Relaxed structures from a DFT study of these cases:
- an O vacancy with added 2 H near the interface of amorphous HfO2 on amorphous SiO2
- an O vacancy near the interface of amorphous HfO2 on amorphous SiO2

They can include metastable forms and reference structures, such as a clean host or a free molecule. Learned potentials proposed many of the starting structures, and made any amorphous part.

A periodic cell (H2Hf40O149Si35, charge +3, net moment 1 μB), relaxed in r2SCAN:
226
Lattice="11 0 0 0 11 0 0 0 24.3671" pbc="T T T"
O 4.02 5.869 0.006
Si 8.151 2.438 0.264
O 7.297 3.883 0.31
Hf 3.336 10.707 0.314
O 1.355 3.081 0.451
O 0.984 8.675 0.519
Hf 4.415 7.588 0.943
O 7.146 1.323 0.969
O 9.493 2.836 1.13
O 9.176 8.855 1.094
Hf 0.056 4.462 1.243
O 6.306 8.152 1.165
Hf 10.849 10.267 1.177
O 1.6 0.312 1.366
Hf 7.396 10.14 1.416
O 8.641 6.306 1.476
O 9.226 0.241 1.973
O 4.025 0.832 1.983
O 3.477 9.269 1.988
Hf 2.304 2.129 2.132
O 0.324 6.248 2.327
O 4.19 3.257 2.474
O 3.39 6.728 2.489
Hf 7.785 4.962 2.717
Hf 5.722 1.89 2.754
O 1.707 4.12 2.777
Hf 9.449 7.757 2.855
O 0.131 9.036 2.9
O 5.978 10.715 2.947
O 7.461 2.957 3.037
O 9.761 4.242 3.128
O 7.884 9.005 3.126
O 0.363 1.898 3.158
Hf 9.301 1.904 3.152
Hf 1.666 7.718 3.232
Hf 3.751 4.969 3.506
O 5.883 5.276 3.465
Hf 3.812 10.476 3.604
O 2.589 1.057 4.05
O 8.182 6.406 4.104
O 8.184 0.53 4.329
Hf 0.217 5.1 4.311
O 10.737 7.177 4.506
O 2.795 8.837 4.54
O 2.047 6.072 4.605
O 5.338 1.789 4.683
Hf 6.95 9.814 4.687
Hf 1.023 1.782 5.148
O 3.731 3.876 5.241
O 9.907 2.182 5.281
O 6.13 8.028 5.319
O 4.904 10.131 5.279
H 6.921 3.34 5.388
Hf 6.492 6.08 5.393
O 1.17 3.797 5.54
O 4.434 6.22 5.501
O 8.838 9.096 5.603
O 7.426 4.115 5.686
O 0.211 0.012 5.831
O 9.978 5.214 5.994
Hf 9.12 0.231 6.11
Hf 4.147 8.273 6.086
Hf 9.667 7.35 6.217
Hf 4.314 2.311 6.356
Hf 2.637 5.178 6.513
H 5.048 10.848 6.553
O 2.385 1.653 6.722
Hf 9.197 3.473 6.755
O 7.876 6.587 6.927
O 8.103 1.692 7.117
O 0.324 8.008 7.145
O 4.979 0.468 7.355
O 3.049 7.027 7.358
O 2.672 9.809 7.407
Hf 0.696 10.002 7.507
O 5.712 2.909 7.699
O 3.312 3.759 7.903
O 5.01 8.745 7.879
O 9.62 10.413 7.912
O 10.925 3.062 7.954
O 1.15 5.47 7.957
O 5.661 5.782 8.204
Hf 6.652 1.212 8.518
Hf 1.78 2.249 8.618
O 8.713 4.193 8.599
Hf 1.626 7.337 8.788
O 0.762 0.536 8.867
Hf 7.686 6.049 8.882
Hf 3.939 10.271 8.978
O 9.7 6.513 9.198
Hf 4.964 4.114 9.302
Hf 10.755 4.672 9.294
O 3.42 1.289 9.408
Hf 4.866 7.365 9.367
O 0.42 8.917 9.511
O 3.127 8.475 9.645
O 6.046 10.513 9.58
O 8.386 1.363 9.711
O 6.92 7.669 9.734
O 3.644 5.834 9.937
Hf 9.905 10.974 9.868
O 5.942 2.308 10.13
O 1.307 3.506 10.277
O 6.759 4.752 10.257
O 0.954 6.217 10.464
Hf 7.933 3.145 10.713
O 9.017 9.315 10.669
Hf 10.35 7.707 10.873
O 3.889 3.655 11.048
O 9.827 3.804 10.986
Hf 7.004 9.358 11.04
O 3.816 10.574 11.243
O 10.705 0.932 11.322
O 5.08 8.344 11.265
Hf 4.116 1.665 11.431
Hf 2.519 5.09 11.542
O 8.943 6.654 11.867
Hf 0.216 2.651 12.017
O 7.346 10.99 12.057
Si 4.149 9.311 12.215
O 2.305 1.882 12.346
O 7.767 2.546 12.526
O 0.353 7.896 12.526
O 5.379 1.546 12.886
Si 6.965 1.22 13.037
O 1.058 4.376 13.01
O 3.475 5.931 13.02
O 7.258 8.227 12.956
O 2.935 8.688 13.057
Si 8.395 7.065 13.315
O 5.253 9.762 13.348
Si 1.854 1.438 13.896
O 0.329 1.934 13.868
O 2.038 10.873 14.013
Si 0.068 7.65 14.099
Si 6.167 8.684 14.15
O 9.682 4.193 14.245
O 7.727 5.872 14.16
O 9.462 7.83 14.264
Si 4.328 6.054 14.395
O 5.355 7.33 14.385
Si 2.331 9.364 14.427
O 7.424 0.885 14.533
Si 0.264 4.615 14.48
O 5.079 4.628 14.596
O 0.456 6.197 14.653
O 2.834 2.201 14.896
O 0.957 8.702 14.923
Si 8.424 4.767 15.143
O 7.064 9.377 15.289
O 3.421 9.297 15.612
O 7.244 3.806 15.719
Si 7.672 10.858 15.735
O 0.725 3.913 15.847
O 3.493 6.313 15.771
Si 5.629 3.925 15.966
O 9.211 10.951 16.237
O 4.975 2.471 16.274
Si 3.428 2.019 16.397
O 9.163 5.436 16.411
O 3.126 0.523 16.896
O 0.32 1.443 16.884
O 6.803 0.301 17.003
Si 0.917 2.958 17.144
Si 3.391 9.956 17.099
O 5.119 4.85 17.213
Si 4.247 6.23 17.22
O 2.522 2.935 17.379
O 5.362 7.385 17.445
Si 10.019 0.649 17.474
O 4.78 9.866 17.841
Si 8.967 5.7 17.991
O 2.396 9.098 18.036
O 7.678 6.586 18.204
Si 6.215 10.418 18.198
O 9.191 1.782 18.323
O 3.15 6.501 18.379
O 0.185 3.493 18.488
O 7.083 9.088 18.531
O 10.252 6.482 18.555
Si 6.507 7.57 18.579
O 10.331 10.492 18.571
O 8.719 4.32 18.79
Si 9.728 3.108 19.101
Si 2.633 7.881 19.093
O 6.107 0.37 19.47
O 1.242 7.607 19.797
Si 10.72 7.165 19.929
O 5.984 7.177 20.069
Si 9.918 10.125 20.097
O 3.659 8.327 20.287
O 9.867 8.514 20.275
O 8.492 10.761 20.547
Si 7.104 0.578 20.693
O 9.775 2.918 20.733
O 7.32 2.161 20.845
O 10.621 6.062 21.139
Si 4.813 7.551 21.116
O 0.053 10.784 21.07
Si 8.466 2.904 21.683
O 4.162 6.224 21.792
O 6.289 0.095 22
O 7.94 4.369 22.129
O 5.482 8.55 22.248
Si 0.59 0.246 22.501
O 1.213 1.759 22.463
O 1.244 7.365 22.639
Si 10.865 6.45 22.691
O 2.777 4.032 22.788
O 5.356 4.127 22.878
Si 4.035 5.085 22.949
O 1.869 10.193 22.917
Si 6.105 9.859 22.969
O 8.611 2.11 23.118
O 9.616 7.356 23.119
Si 6.822 4.66 23.26
Si 2.174 2.662 23.417
Si 1.766 8.596 23.495
O 6.783 6.218 23.561
O 7.538 9.509 23.688
O 10.567 10.995 23.707
O 10.99 5.277 23.827
O 3.347 8.578 23.89
O 3.266 1.658 24.072
Hf 8.062 7.555 24.217
O 5.294 10.367 24.297

A periodic cell (H2Hf40O149Si35, charge +4), relaxed in r2SCAN:
226
Lattice="11 0 0 0 11 0 0 0 24.3671" pbc="T T T"
Hf 8.047 7.385 0.012
Si 8.049 2.344 0.22
O 7.077 3.685 0.255
Hf 3.263 10.72 0.263
O 1.168 3.259 0.547
O 0.842 8.582 0.529
Hf 4.34 7.558 0.879
O 7.112 1.191 0.965
Hf 10.65 4.649 1.031
O 9.351 2.786 1.136
O 8.785 5.78 1.224
O 6.252 8.064 1.228
Hf 10.811 10.193 1.243
O 1.544 0.222 1.448
O 9.026 8.675 1.399
Hf 7.274 10.024 1.423
O 3.954 0.846 1.9
O 3.393 9.226 1.874
O 9.188 0.129 2.136
Hf 2.277 2.194 2.069
O 0.543 5.957 2.284
O 4.291 3.285 2.405
O 3.425 6.684 2.486
Hf 5.694 1.892 2.651
Hf 7.851 4.894 2.768
O 5.796 10.72 2.861
O 0.171 9.033 3.011
Hf 9.313 1.886 3.15
O 7.448 2.897 3.053
O 0.339 1.889 3.155
O 1.974 3.92 3.165
O 9.75 4.16 3.225
Hf 1.623 7.565 3.192
O 7.55 9.128 3.294
O 5.972 5.288 3.5
Hf 9.334 8.223 3.457
Hf 3.586 10.448 3.47
Hf 3.833 4.939 3.554
O 2.613 1.127 3.993
O 8.194 6.523 4.007
Hf 0.352 4.947 4.266
O 8.124 0.475 4.539
O 10.796 7.011 4.511
O 2.696 8.751 4.472
O 5.481 1.663 4.642
Hf 6.584 10.166 4.644
O 2.115 6.026 4.651
Hf 1.13 1.828 5.133
O 4.609 10.188 5.152
O 9.983 2.1 5.301
H 6.92 3.518 5.333
O 3.947 3.878 5.345
Hf 6.565 6.274 5.322
O 4.516 6.348 5.391
O 9.223 8.993 5.431
O 6.166 8.276 5.453
O 7.503 4.228 5.648
O 1.268 3.776 5.681
O 0.408 0.008 5.863
O 10.064 5.117 6.049
Hf 4.06 8.338 5.997
Hf 9.395 0.109 6.065
Hf 4.478 2.153 6.322
Hf 9.913 7.144 6.39
Hf 2.757 5.149 6.523
O 2.513 1.627 6.712
Hf 9.187 3.388 6.758
O 7.945 6.682 6.905
O 8.207 1.507 7.101
O 0.581 7.944 7.139
O 5.19 0.47 7.427
O 3.201 7.004 7.371
O 2.873 9.77 7.354
Hf 0.897 9.928 7.546
O 5.832 2.952 7.664
H 6.16 8.835 7.712
O 5.215 8.71 7.862
O 9.736 10.277 7.854
O 10.931 3.013 7.971
O 3.374 3.745 7.977
O 1.254 5.434 7.97
O 5.699 5.811 8.257
Hf 6.72 1.263 8.524
Hf 1.854 2.282 8.583
O 8.722 4.189 8.571
O 0.843 0.52 8.82
Hf 7.728 6.064 8.861
Hf 1.83 7.244 8.863
Hf 4.123 10.409 8.945
O 9.78 6.55 8.995
Hf 5.023 4.104 9.264
Hf 10.797 4.655 9.251
O 3.45 1.311 9.44
Hf 4.929 7.361 9.511
O 0.617 8.844 9.48
O 3.324 8.571 9.572
O 6.194 10.494 9.57
O 8.475 1.428 9.734
O 7.001 7.722 9.691
Hf 9.979 0.076 9.805
O 3.563 5.944 9.942
O 5.991 2.344 10.135
O 1.337 3.497 10.263
O 6.808 4.802 10.278
O 0.946 6.17 10.467
O 9.141 9.394 10.606
Hf 7.96 3.19 10.759
Hf 10.423 7.725 10.784
O 3.948 3.719 11.024
O 9.858 3.845 10.969
Hf 7.146 9.376 11.062
O 3.992 10.631 11.237
O 10.814 0.932 11.29
O 5.19 8.364 11.329
Hf 4.153 1.724 11.47
Hf 2.531 5.083 11.581
O 8.916 6.737 11.712
Hf 0.236 2.672 12.01
O 7.373 0.005 12.092
Si 4.249 9.369 12.238
O 2.345 1.955 12.354
O 0.375 7.864 12.455
O 7.836 2.545 12.558
O 5.429 1.605 12.909
O 1.099 4.383 13.016
O 3.516 5.973 13.008
O 7.298 8.261 12.96
O 2.963 8.755 12.974
Si 7.004 1.239 13.084
Si 8.408 7.048 13.211
O 5.292 9.793 13.428
Si 1.878 1.49 13.901
O 0.346 1.964 13.858
O 7.743 5.808 13.981
Si 0.092 7.643 14.038
O 2.075 10.926 13.959
O 9.729 4.207 14.226
O 9.484 7.763 14.18
Si 6.226 8.704 14.191
Si 2.327 9.404 14.347
Si 4.366 6.079 14.394
O 5.423 7.338 14.408
Si 0.302 4.636 14.495
O 7.43 0.894 14.584
O 5.089 4.636 14.576
O 0.525 6.22 14.627
O 0.936 8.759 14.813
O 2.846 2.259 14.902
Si 8.428 4.782 15.064
O 7.143 9.388 15.321
O 3.389 9.301 15.541
O 7.26 3.825 15.669
O 3.51 6.332 15.752
Si 7.757 10.867 15.775
Si 5.646 3.932 15.945
O 0.748 3.969 15.88
O 9.321 10.982 16.192
O 5.006 2.47 16.259
O 9.112 5.548 16.303
Si 3.449 2.043 16.399
O 3.109 0.544 16.858
O 0.38 1.503 16.875
Si 3.413 9.977 17.016
O 6.997 0.292 17.118
Si 0.964 3.009 17.177
O 5.127 4.857 17.187
Si 4.228 6.223 17.218
Si 10.071 0.715 17.448
O 2.571 2.978 17.391
O 5.313 7.389 17.504
O 4.877 9.908 17.584
Si 8.962 5.777 17.894
O 2.468 9.121 17.996
O 7.655 6.612 18.18
Si 6.227 10.411 18.21
O 9.213 1.855 18.251
O 3.095 6.48 18.349
O 10.248 6.6 18.401
O 0.227 3.519 18.53
Si 6.468 7.542 18.629
O 10.389 10.597 18.583
O 8.765 4.391 18.689
O 7.014 9.066 18.65
Si 2.632 7.891 19.045
Si 9.727 3.166 19.065
O 5.97 0.332 19.493
O 1.216 7.68 19.728
Si 10.682 7.266 19.796
O 5.957 7.077 20.104
Si 9.876 10.205 20.069
O 3.674 8.325 20.231
O 9.826 8.595 20.182
O 8.431 10.83 20.438
Si 7.013 0.559 20.682
O 9.652 2.962 20.695
O 7.185 2.145 20.866
O 10.488 6.163 20.992
Si 4.76 7.5 21.102
O 10.923 10.832 21.156
Si 8.356 2.902 21.659
O 4.012 6.209 21.742
O 6.315 10.982 22.021
O 7.806 4.347 22.151
O 5.428 8.453 22.279
Si 10.701 6.556 22.538
O 1.06 7.496 22.531
Si 0.409 0.286 22.602
O 0.967 1.822 22.602
O 2.597 4.054 22.774
O 5.195 4.128 22.832
Si 3.876 5.083 22.905
Si 6.096 9.746 22.984
O 1.721 10.26 23.01
O 8.571 2.078 23.081
O 9.448 7.408 23.07
Si 6.667 4.594 23.278
Si 1.938 2.767 23.498
Si 1.632 8.616 23.494
O 10.863 5.324 23.599
O 6.678 6.133 23.704
O 3.217 8.583 23.837
O 7.496 9.37 23.767
O 10.408 10.961 23.817
O 3.017 1.763 24.203
O 3.861 5.875 24.32
O 5.23 10.28 24.282

A periodic cell (H2Hf40O149Si35, charge +2), relaxed in r2SCAN:
226
Lattice="11 0 0 0 11 0 0 0 24.3671" pbc="T T T"
Hf 8.049 7.432 0.028
Si 8.056 2.383 0.204
O 7.096 3.722 0.168
Hf 3.282 10.75 0.293
O 1.193 3.288 0.546
O 0.871 8.612 0.505
Hf 4.351 7.582 0.929
O 7.116 1.247 0.962
O 9.361 2.83 1.101
Hf 10.656 4.659 1.057
O 6.263 8.059 1.226
Hf 10.826 10.221 1.213
O 8.766 5.843 1.277
O 1.541 0.275 1.385
O 9.054 8.716 1.38
Hf 7.318 10.101 1.49
O 3.974 0.87 1.919
O 3.427 9.274 1.896
O 9.2 0.172 2.016
Hf 2.296 2.206 2.092
O 0.588 5.975 2.255
O 4.305 3.304 2.433
O 3.431 6.706 2.513
Hf 5.73 1.914 2.712
Hf 7.874 4.961 2.85
O 5.846 10.79 2.916
O 7.459 2.97 3.025
O 0.196 9.07 2.976
O 0.35 1.896 3.123
Hf 9.305 1.903 3.136
O 1.985 3.94 3.163
O 9.785 4.196 3.192
Hf 1.622 7.603 3.218
O 7.591 9.151 3.3
Hf 9.353 8.229 3.418
O 5.973 5.332 3.547
Hf 3.704 10.48 3.509
Hf 3.838 4.95 3.582
O 2.614 1.105 3.998
O 8.226 6.542 4.112
O 8.18 0.573 4.338
Hf 0.384 4.96 4.261
O 10.849 7.038 4.446
O 2.74 8.784 4.473
O 5.452 1.738 4.682
O 2.124 6.045 4.68
Hf 6.677 10.109 4.811
Hf 1.074 1.798 5.107
O 4.678 10.198 5.228
O 9.963 2.193 5.254
O 9.252 8.959 5.349
H 6.938 3.501 5.446
O 3.901 3.889 5.351
Hf 6.535 6.239 5.409
O 4.484 6.321 5.456
O 6.143 8.207 5.452
O 7.538 4.24 5.641
O 0.287 0.007 5.736
O 1.253 3.772 5.678
O 10.097 5.194 5.992
Hf 4.059 8.34 6.021
Hf 9.125 0.207 6.1
Hf 4.41 2.165 6.342
Hf 9.864 7.213 6.292
Hf 2.746 5.157 6.55
O 2.426 1.595 6.71
Hf 9.271 3.467 6.728
O 7.974 6.677 6.941
O 8.241 1.721 7.115
O 0.514 7.971 7.132
O 3.224 7.006 7.441
O 2.788 9.689 7.379
Hf 0.803 10.007 7.372
O 4.933 0.526 7.54
O 5.839 2.907 7.616
H 6.099 9.052 7.688
O 9.732 10.274 7.822
O 5.184 8.749 7.851
O 10.961 3.066 7.985
O 3.366 3.695 7.96
O 1.243 5.478 7.985
O 5.726 5.766 8.198
Hf 6.712 1.101 8.354
Hf 1.82 2.26 8.573
O 8.771 4.205 8.572
O 0.817 0.503 8.742
Hf 1.732 7.354 8.805
Hf 7.733 6.024 8.871
Hf 4.01 10.388 8.986
O 9.766 6.529 9.133
Hf 5.051 4.037 9.255
Hf 10.808 4.677 9.287
Hf 4.896 7.323 9.434
O 3.326 1.275 9.523
O 0.499 8.908 9.514
O 3.257 8.51 9.62
O 6.089 10.433 9.589
O 8.439 1.252 9.673
O 6.951 7.64 9.737
Hf 10.004 10.921 9.767
O 3.686 5.834 9.96
O 5.96 2.232 10.072
O 6.825 4.686 10.228
O 1.352 3.523 10.283
O 1.007 6.226 10.473
Hf 7.968 3.037 10.639
O 9.072 9.314 10.634
Hf 10.405 7.709 10.834
O 9.846 3.768 10.947
O 3.964 3.657 11.035
Hf 7.069 9.346 11.028
O 10.816 0.913 11.21
O 5.139 8.306 11.322
O 3.924 10.583 11.272
Hf 4.17 1.681 11.454
Hf 2.556 5.054 11.53
O 8.96 6.67 11.814
Hf 0.242 2.629 11.965
O 7.344 10.939 12.111
Si 4.208 9.306 12.233
O 2.349 1.907 12.355
O 7.844 2.483 12.479
O 0.358 7.915 12.512
O 5.432 1.577 12.922
O 1.073 4.359 12.992
O 3.498 5.927 13.015
O 7.281 8.222 12.967
O 2.945 8.699 13.022
Si 7.005 1.207 13.054
Si 8.41 7.043 13.27
O 5.258 9.75 13.416
O 0.332 1.927 13.831
Si 1.862 1.45 13.881
O 2.038 10.883 13.996
O 7.731 5.83 14.079
Si 0.076 7.642 14.077
O 9.7 4.181 14.241
O 9.469 7.784 14.249
Si 6.202 8.674 14.171
Si 4.348 6.051 14.388
O 5.396 7.313 14.415
Si 2.326 9.369 14.385
Si 0.283 4.609 14.453
O 7.451 0.896 14.565
O 5.085 4.616 14.59
O 0.485 6.193 14.619
O 2.828 2.212 14.899
O 0.956 8.705 14.897
Si 8.425 4.763 15.101
O 7.102 9.378 15.31
O 3.411 9.299 15.571
O 7.254 3.802 15.702
O 0.747 3.944 15.841
O 3.5 6.305 15.759
Si 7.715 10.857 15.753
Si 5.64 3.915 15.955
O 9.271 10.95 16.217
O 4.988 2.459 16.268
Si 3.434 2.024 16.391
O 9.13 5.491 16.354
O 0.353 1.486 16.845
O 3.114 0.531 16.887
Si 3.399 9.963 17.048
O 6.907 0.291 17.07
Si 0.945 2.993 17.135
O 5.125 4.842 17.201
Si 4.241 6.217 17.212
Si 10.054 0.697 17.437
O 2.549 2.959 17.377
O 5.341 7.379 17.464
O 4.822 9.877 17.715
Si 8.961 5.748 17.935
O 2.418 9.104 17.995
O 9.201 1.838 18.246
O 7.652 6.583 18.207
Si 6.221 10.403 18.21
O 3.131 6.489 18.36
O 10.24 6.582 18.441
O 0.213 3.509 18.49
Si 6.475 7.548 18.609
O 7.05 9.064 18.589
O 10.407 10.592 18.571
O 8.758 4.369 18.741
Si 9.734 3.141 19.066
Si 2.634 7.889 19.054
O 6.024 0.317 19.504
O 1.233 7.626 19.741
Si 10.69 7.253 19.828
O 5.942 7.125 20.085
Si 9.928 10.215 20.073
O 3.666 8.364 20.229
O 9.871 8.607 20.193
O 8.479 10.823 20.452
Si 7.065 0.563 20.691
O 9.713 2.923 20.691
O 7.244 2.152 20.821
O 10.479 6.175 21.034
Si 4.765 7.558 21.109
O 0.001 10.865 21.114
Si 8.403 2.899 21.647
O 4.013 6.275 21.756
O 6.366 0.03 22.038
O 7.858 4.357 22.08
O 5.451 8.529 22.246
O 1.089 7.506 22.53
Si 0.477 0.302 22.578
O 1.034 1.841 22.593
Si 10.709 6.593 22.577
O 5.24 4.187 22.743
O 2.637 4.092 22.789
Si 3.918 5.124 22.907
Si 6.118 9.796 23.006
O 1.782 10.269 22.974
O 8.587 2.08 23.064
O 9.478 7.478 23.095
Si 6.717 4.633 23.204
Si 1.983 2.796 23.515
Si 1.675 8.632 23.487
O 10.847 5.351 23.62
O 6.753 6.178 23.593
O 7.501 9.413 23.796
O 10.45 10.955 23.754
O 3.252 8.585 23.852
O 3.07 1.802 24.208
O 3.946 5.89 24.332
O 5.232 10.331 24.274

A periodic cell (H2Hf40O149Si35), relaxed in r2SCAN:
226
Lattice="11 0 0 0 11 0 0 0 24.3671" pbc="T T T"
O 6.995 3.697 0.05
Hf 8.016 7.354 0.11
Si 7.948 2.374 0.156
Hf 3.319 10.775 0.2
O 1.226 3.24 0.599
O 0.784 8.728 0.587
O 6.991 1.262 0.909
Hf 4.286 7.576 0.922
O 9.271 2.798 1.037
Hf 10.587 4.585 1.13
O 1.651 0.234 1.246
O 6.203 7.987 1.183
O 8.692 5.82 1.433
O 8.982 8.681 1.402
Hf 7.212 10.071 1.443
Hf 10.801 10.41 1.412
O 3.949 0.895 1.878
O 3.471 9.27 1.872
O 8.942 0.083 2.005
Hf 2.148 2.043 2.154
O 0.631 5.811 2.316
O 3.379 6.677 2.508
O 4.074 3.373 2.553
Hf 5.596 1.968 2.673
O 0.101 1.315 2.76
O 7.329 3.008 2.936
O 5.834 10.827 2.945
O 0.144 9.07 3.003
Hf 9.173 1.862 3.06
Hf 7.857 4.966 3.119
O 9.757 4.125 3.164
Hf 1.565 7.578 3.259
O 7.44 9.061 3.257
Hf 9.272 8.238 3.405
Hf 3.718 10.419 3.499
O 1.417 3.358 3.551
O 5.925 5.44 3.638
Hf 3.949 5.07 3.713
O 2.505 0.926 3.941
O 8.26 6.599 4.291
O 8.096 0.588 4.384
Hf 0.284 4.9 4.357
O 10.838 7.058 4.41
O 2.752 8.719 4.463
O 5.366 1.808 4.631
O 2.092 5.91 4.652
Hf 6.738 10.067 4.795
O 9.922 2.286 4.965
Hf 1.015 1.832 5.073
O 4.737 10.164 5.195
O 9.117 9.032 5.302
O 3.717 3.872 5.355
O 7.634 4.34 5.407
O 0.268 10.896 5.433
H 7.107 3.529 5.452
O 6.171 8.166 5.496
O 4.462 6.282 5.567
Hf 6.527 6.223 5.682
O 1.023 3.752 6.038
O 10.09 5.268 6.033
Hf 9.281 0.411 6.053
Hf 4.12 8.37 6.124
Hf 9.838 7.287 6.234
Hf 4.433 2.211 6.324
O 2.487 1.506 6.588
Hf 2.64 5.176 6.631
H 7.439 10.655 6.657
Hf 9.786 3.348 6.861
O 8.044 6.787 7.035
O 8.323 1.896 7.085
O 0.441 8.125 7.13
Hf 0.842 10.172 7.184
O 2.799 9.733 7.317
O 3.106 7.036 7.426
O 5.049 0.561 7.462
O 5.863 2.993 7.56
O 9.823 10.398 7.753
O 5.102 8.765 7.882
O 3.357 3.726 7.956
O 1.166 5.58 8.071
O 5.824 5.816 8.063
Hf 6.778 1.208 8.331
Hf 1.812 2.21 8.377
O 0.017 3.097 8.473
O 8.91 4.281 8.594
O 0.99 0.413 8.79
Hf 1.665 7.506 8.806
Hf 7.825 6.039 8.911
Hf 4.069 10.378 8.895
Hf 5.092 4.089 9.229
O 9.777 6.614 9.326
Hf 4.946 7.405 9.342
O 3.403 1.341 9.421
Hf 10.867 4.81 9.513
O 8.495 1.263 9.646
O 3.22 8.536 9.64
O 0.44 9 9.617
O 6.157 10.515 9.558
Hf 10.146 10.896 9.739
O 6.981 7.633 9.792
O 3.819 5.83 9.925
O 6.031 2.275 9.991
O 6.866 4.692 10.187
O 1.439 3.683 10.475
Hf 8.051 3.042 10.605
O 1.099 6.379 10.55
O 9.087 9.378 10.67
Hf 10.413 7.797 10.947
O 4.056 3.691 11.034
Hf 7.077 9.402 10.975
O 9.855 3.851 11.095
O 10.82 1.022 11.162
O 3.913 10.613 11.214
O 5.151 8.371 11.275
Hf 4.162 1.703 11.367
Hf 2.649 5.12 11.489
O 9.008 6.703 11.938
Hf 0.312 2.701 11.981
Si 4.192 9.342 12.179
O 7.342 10.928 12.165
O 2.4 1.907 12.364
O 7.825 2.492 12.446
O 0.354 7.982 12.637
O 5.414 1.585 12.861
Si 6.983 1.232 13.038
O 3.549 5.956 13.047
O 7.271 8.246 12.993
O 2.929 8.729 12.98
O 1.104 4.409 13.081
Si 8.406 7.098 13.357
O 5.213 9.771 13.399
O 0.373 1.948 13.842
Si 1.895 1.461 13.878
O 2.028 10.891 14.009
O 7.735 5.874 14.166
Si 0.054 7.677 14.185
Si 6.175 8.72 14.156
O 9.703 4.195 14.321
Si 4.373 6.075 14.419
O 9.447 7.849 14.361
Si 2.326 9.372 14.362
Si 0.292 4.634 14.505
O 5.398 7.353 14.467
O 7.398 0.969 14.584
O 5.117 4.643 14.643
O 0.438 6.221 14.729
O 2.854 2.207 14.918
O 0.987 8.722 14.978
Si 8.435 4.795 15.163
O 7.057 9.443 15.304
O 3.43 9.302 15.536
O 7.268 3.832 15.78
O 3.509 6.305 15.79
Si 7.683 10.908 15.75
O 0.75 3.949 15.897
Si 5.649 3.923 16.001
O 9.247 10.972 16.215
O 5.003 2.459 16.297
Si 3.449 2.016 16.406
O 9.134 5.53 16.418
O 3.137 0.521 16.902
O 0.356 1.464 16.875
Si 3.403 9.946 17.014
O 6.91 0.303 17.107
Si 0.951 2.972 17.163
Si 4.231 6.203 17.246
O 5.097 4.818 17.259
Si 10.037 0.692 17.448
O 2.557 2.933 17.405
O 5.354 7.339 17.504
O 4.838 9.827 17.651
Si 8.982 5.761 17.997
O 2.411 9.1 17.965
O 9.183 1.849 18.229
Si 6.2 10.382 18.206
O 7.673 6.584 18.306
O 3.108 6.495 18.379
O 0.225 3.471 18.531
O 10.263 6.586 18.508
O 7.032 9.052 18.612
O 10.371 10.602 18.608
Si 6.469 7.532 18.657
O 8.778 4.37 18.777
Si 9.732 3.122 19.081
Si 2.622 7.909 19.052
O 5.931 0.271 19.508
O 1.238 7.672 19.786
Si 10.701 7.264 19.899
O 5.916 7.111 20.125
Si 9.874 10.223 20.111
O 3.678 8.409 20.189
O 9.864 8.613 20.24
O 8.392 10.787 20.416
Si 6.989 0.533 20.682
O 9.674 2.867 20.692
O 7.183 2.121 20.772
O 10.503 6.176 21.092
Si 4.714 7.564 21.111
O 10.862 10.91 21.202
Si 8.339 2.864 21.616
O 3.897 6.303 21.714
O 7.796 4.335 21.991
O 6.317 10.996 22.04
O 5.381 8.518 22.259
O 0.94 1.875 22.634
O 5.17 4.232 22.631
O 1.03 7.502 22.65
Si 0.388 0.333 22.664
Si 10.669 6.568 22.659
O 2.563 4.109 22.782
Si 3.842 5.142 22.866
O 8.5 2.04 23.021
Si 6.125 9.745 23.008
O 1.695 10.281 22.961
Si 6.657 4.637 23.116
O 9.414 7.428 23.132
Si 1.972 2.782 23.52
O 6.738 6.17 23.524
Si 1.573 8.686 23.572
O 10.78 5.314 23.69
O 7.503 9.341 23.763
O 10.412 0.028 23.889
O 3.176 8.623 23.856
O 3.128 1.753 24
O 3.896 5.9 24.286
O 5.291 10.279 24.314
